At the DFT (r2SCAN) level, AgGa2Sn in C2/c shows a number of electrons in occupied 4d states per Ag atom of 9.7, a centre of gravity of the occupied Ag 4d states with respect to the Fermi energy of -5.41 eV, a number of electrons in occupied 4s states per Ga atom of 1.3, a centre of gravity of the occupied Ga 4s states with respect to the Fermi energy of -5.84 eV, a number of electrons in occupied 4p states per Ga atom of 2.0 and a centre of gravity of the occupied Ga 4p states with respect to the Fermi energy of -3.84 eV.